According to LDA, Ti₅B₂Se in I4/mcm, no. 140 has a mean density of states in a window of roughly ±0.4 eV centred on EF of 1.064 states/eV per atom.
According to HSE06, RuFe₅Ti₃SiGe₂ in Cm, no. 8 has a Hill-averaged shear modulus GH of 168.6 GPa, a VRH Young's modulus of 412.5 GPa, a mixing energy relative to Ti₃Fe₅RuSi₃ and Ti₃Fe₅RuGe₃ in the Imm2 structure of 1.689 meV per atom, a ν (Hill average) of 0.223, a longitudinal sound speed in the polycrystalline material of 7.626 km s⁻¹ and a transverse sound velocity vt of the polycrystalline aggregate of 4.551 km s⁻¹.